r2SCAN+U predicts that MnKRb$_2$O$_4$ (No. 44) has an average atomic basin volume of rubidium from Bader analysis of 27.7 Å³, an average atomic basin volume of potassium from Bader analysis of 21.9 Å³, an average atomic basin volume of manganese from Bader analysis of 7.9 Å³ and an average atomic basin volume of oxygen from Bader analysis of 18.7 Å³.

r2SCAN predicts that Bi$_3$Ba$_4$LiO$_{12}$ (No. 229) has a Ba 5p electron count per atom (filled states) of 5.9, an occupied Ba 5p band centre relative to the VBM of -10.56 eV, a Bi 6s electron count per atom (filled states) of 0.9, an occupied Bi 6s band centre relative to the VBM of -8.51 eV, a Bi 6p electron count per atom (filled states) of 1.1 and an occupied Bi 6p band centre relative to the VBM of -3.80 eV.

r2SCAN predicts that Sc$_2$OSe$_2$ (No. 12) has a K$_0$ of 67 GPa.

r2SCAN predicts that Ga$_4$Mg$_4$La$_3$ (No. 71) has a Re ε$_r$ at 633 nm wavelength of 1.6 and an ε″(633 nm) of 30.

r2SCAN shifted to the HSE06 gap+SOC predicts that AuBiS$_2$ (No. 166) has a n$_{⊥c}$ (λ = 589 nm) of 3.95 and a RI at 589 nm (along c) of 4.27.

r2SCAN+rVV10 gives TaSe$_2$ (No. 166) a Ta 5d electron count per atom (filled states) of 3.9, a Se 4p electron count per atom (filled states) of 4.3 and a normalized first moment of the occupied Se 4p projected density of states about E$_F$ of -3.82 eV.

r2SCAN gives Al$_2$ZnAu$_7$ (No. 139) a C11 of 166 GPa, a C12 of 89.6 GPa, a C13 of 117 GPa, a C33 of 169 GPa, a C44 of 36.0 GPa and a C66 of 5.3 GPa.

r2SCAN predicts that Be$_2$Au$_2$Cu$_3$ (No. 12) has a distance between the nearest copper and beryllium atoms of 2.32 Å and a distance between the nearest gold and beryllium atoms of 2.42 Å.

r2SCAN predicts that Pt$_6$RhHf (No. 123) has a Re ε$_r$ at 633 nm wavelength of 3.6 and an ε″(633 nm) of 31.

r2SCAN+U+rVV10 predicts that MnSrRb$_2$Br$_6$ (No. 225) has a CBM effective mass of 0.86 mₑ.

r2SCAN predicts that PtIrSb$_4$ (No. 14) has an unscreened plasma frequency of 3.27 eV, a square root of the mean-square Fermi velocity of 3.98 ×10⁵ m/s, a ρλ of 20.3 ×10⁻¹⁶ Ω m², a minimum plasma energy ħω_p of 3.07 eV, a maximum plasma energy ħω_p of 3.47 eV and a product of bulk resistivity and mean free path (ρ$_{0λ}$) along the optimal axis of 18.8 ×10⁻¹⁶ Ω m².

r2SCAN+rVV10 gives Nb$_2$TaGa$_2$S$_6$ (No. 155) a CIE L* of 68, a CIE 1976 a* coordinate of 1, a b* coordinate in CIELAB colour space of -2 and a chroma (C*$_{ab}$) of 2.

r2SCAN+rVV10 predicts that (CH3NH3)2AgInBr6 (P-3) has an energy above the convex hull of 30 meV/atom, a cohesive energy of 3.35 eV atom⁻¹ and a density of 3.61 g/cm3.

r2SCAN predicts that Rh$_3$ZrY$_2$ (No. 164) has an absorption cross section per unit volume of a small sphere in water from 400 to 700 nm of 18 μm²/μm³ and an absorption cross section per unit volume of a small sphere in water from 700 to 1350 nm of 7.1 μm²/μm³.

r2SCAN+U gives ZnMn(SeO4)2 (I-4m2) a Zn-site V$_{zz}$ of -0.56 ×10²¹ V/m², an electric field gradient asymmetry η at the zinc nucleus of 0.00, an unsigned quadrupole coupling constant (QCC) of Zn of 1.64 MHz, a highest zero-field quadrupole resonance frequency of the Zn nuclei of 0.492 MHz, a Mn-site V$_{zz}$ of 0.02 ×10²¹ V/m² and an electric field gradient asymmetry η at the manganese nucleus of 0.33.

r2SCAN gives Fe5Al (C2/m) a mean atomic volume of 12 A^3/atom.

r2SCAN+rVV10 gives C$_{14}$H$_{10}$FNO$_2$ (No. 4) a distance between the nearest carbon and hydrogen atoms of 1.08 Å, a distance between the nearest carbon and oxygen atoms of 1.23 Å, a distance between the nearest carbon and fluorine atoms of 1.35 Å, a C–C nearest-neighbor distance of 1.37 Å, a distance between the nearest carbon and nitrogen atoms of 1.38 Å and a distance between the nearest oxygen and nitrogen atoms of 1.38 Å.

r2SCAN+rVV10 predicts that C$_8$H$_4$Cl$_{12}$CuN$_6$ (No. 2) has an energy above the convex hull of 197 meV/atom, a cohesive energy of 4.00 eV atom⁻¹ and a density of 2.11 g/cm3.

r2SCAN gives Ta$_4$Zr$_3$ (No. 139) a mean atomic volume of 20 A^3/atom.

r2SCAN gives Sn$_3$Mg (No. 221) an elastic shear modulus of 12.1 GPa, a Young modulus of 33.6 GPa, a Poisson's ratio of 0.39, a density of 6.19 g/cm3, a bulk modulus of elasticity of 51.0 GPa and a universal anisotropy index A^U of 0.55.

r2SCAN+rVV10 predicts that CoRh2Te6 (C2/m) has a reflectance at a wavelength of 450 nm of 54 %, a reflectance at a wavelength of 550 nm of 55 %, a reflectance at a wavelength of 633 nm of 53 % and a reflectance at a wavelength of 650 nm of 52 %.

r2SCAN predicts that PdCeSb (No. 194) has a max. atomic-sphere spin moment m$_s$ of 1.05 μ_B and a ΔE (lowest non-altermagnetic order minus lowest altermagnetic order) of -2.6 meV per magnetic atom. In experiments on PdCeSb (phase not stated), the ordered moment is 0.9 μB (for Ce, low temperature).

r2SCAN+rVV10 predicts that EuRbSiS$_4$ (No. 19) has a K$_0$ of 24 GPa.

r2SCAN gives Al$_7$Ag$_2$Zr$_3$ (No. 166) an Al–Al nearest-neighbor distance of 2.60 Å, a distance between the nearest silver and aluminum atoms of 2.65 Å, a distance between the nearest zirconium and aluminum atoms of 3.05 Å and a distance between the nearest zirconium and silver atoms of 3.08 Å.